- FeB-type TiSi (Pnma, no. 62): the RPA on formation and cohesion (on r²SCAN's orbitals) (remark: from hcp Ti) RPA-calculated E$_{form}$ -0.69 eV per atom; vs measured: formation enthalpy -39.2 kcal/mol (orthorhombic)
- Ni$_3$IrGe$_2$ (Pmc2$_1$, no. 26): the RPA on formation and cohesion (on r²SCAN's orbitals) RPA-calculated E$_{form}$ -0.25 eV per atom, RPA cohesive energy 4.87 eV per atom